Calculated properties

DFT-PBE run on (001) orthorhombic Sr₂CuO₃ surface in #71, 19.1 Å thick film finished: work function = 2.2 eV
PBE+D3 run on monoclinic MgCd₂S₂Se in #8, neutral vacancy on the selenium sublattice (V_Se), biaxial ε∥ = -2.4%, (112̄0) plane in the ordered lattice's basis, cell size 24 atoms, μi at pure-element values (remark: doubtful: it includes the strain energy of another functional's geometry) finished: defect formation energy = 2.4 eV